TiVRu2Si4 in P4/mmm
functional: GGA-PBEsol
lowest optical phonon at the zone centre (negative if imaginary): 65.17 cm⁻¹

Sb2Ge2O7 in #12, at 12 GPa
functional: HLE16
calculated smallest direct gap: 2.454 eV

AgCs2As in #63
functional: r²SCAN
lattice constant a: 11.18 Å
lattice constant b: 8.186 Å
lattice constant c: 6.465 Å
density: 5.036 g/cm³
mean distance to the nearest neighbour: 3.154 Å
shortest distance from Ag to its first shell of neighbours: 2.541 Å

Fe2Gd in #227
functional: MACE-MPA-0 (machine-learned potential)
remark: not the ground state
volume: 16.3 Å³/atom